hydroxylated monoclinic HfO2(-111), with 2.3 terminal OH and 2.3 bridging OH per nm², N atom (bonded to 2 C and Si, and to Hf of the surface) of intact adsorbed SiH3(NEt2), coverage 0.76 per nm² / r2SCAN on r2SCAN+rVV10 geometries / Bader effective charge of nitrogen in the ground state -1.45 e / Bader atomic charge q(N) in the core-hole final state, hole charge counted -1.29 e / adsorbate's uptake of Bader electrons in response to core ionisation (overstates the charge transfer) 0.22
wurtzite AlN (space group P63mc), Be on Al's site next to Ge on Al's site, charge 0, atom: N with 1 Ge at 1.86 Å, 2 Al at 1.90 Å and 1 Be at 1.92 Å, 1.9 Å from the defect / r²SCAN / ground-state partial charge on nitrogen from Bader analysis -2.10 e / shift in the QTAIM atomic charge of N from its value in the defect-free crystal 0.31 e